DFT results

Al8 Fe4 Na1 [I4/mmm] | DFT-r2SCAN | volumetric mass density: 4.03 g/cm3 | formation energy with respect to competing phases: 43 meV atom⁻¹ | cohesive energy: 3.92 eV/atom | total DOS at the Fermi energy: 0.44 per eV per atom
B2 N4 Nd3 [Immm] | DFT-PBE | volumetric mass density: 6.95 g/cm3 | formation energy with respect to competing phases: -7 meV atom⁻¹ | total DOS at the Fermi energy: 0.13 per eV per atom; vs measured: density 7.13 g/cm³ (orthorhombic, calculated from X-ray cell)
layered LiRhO2 | r2SCAN+rVV10 | volumetric mass density: 6.35 g/cm3 | cohesive energy: 4.74 eV/atom
In1 Li1 Rh1 Ta1 [F-43m] | DFT-r2SCAN | volumetric mass density: 10.80 g/cm3 | formation energy with respect to competing phases: 50 meV atom⁻¹ | cohesive energy: 4.75 eV/atom
γ-Be2(BO3)F | DFT-r2SCAN | volumetric mass density: 2.24 g/cm3 | formation energy with respect to competing phases: -73 meV atom⁻¹ | cohesive energy: 6.32 eV/atom
BaMoS4 [I41/a] | DFT-r2SCAN | volumetric mass density: 3.49 g/cm3 | formation energy with respect to competing phases: 137 meV atom⁻¹ | cohesive energy: 4.43 eV/atom
NiCo2MnO6 [R3] | r2SCAN+U | volumetric mass density: 6.03 g/cm3 | formation energy with respect to competing phases: 54 meV atom⁻¹
LaMn2Ir4Si2 [I4/mmm] | DFT-r2SCAN | volumetric mass density: 12.34 g/cm3 | cohesive energy: 6.18 eV/atom | total DOS at the Fermi energy: 0.252 per eV per atom
P1 Ru1 V1 [Pnma], no spin | DFT-r2SCAN | volumetric mass density: 7.85 g/cm3 | cohesive energy: 5.53 eV/atom | total DOS at the Fermi energy: 0.37 per eV per atom
F1 K1 O2 Pb1 [P4/mbm] | DFT-r2SCAN | volumetric mass density: 6.31 g/cm3 | formation energy with respect to competing phases: 114 meV atom⁻¹ | cohesive energy: 3.68 eV/atom
Al4 Fe1 W1 [F222] | DFT-r2SCAN | volumetric mass density: 6.66 g/cm3 | cohesive energy: 4.62 eV/atom | total DOS at the Fermi energy: 0.269 per eV per atom
Au4 Hg2 S3 Se1 [P21] | r2SCAN+rVV10 | volumetric mass density: 9.91 g/cm3 | formation energy with respect to competing phases: 16 meV atom⁻¹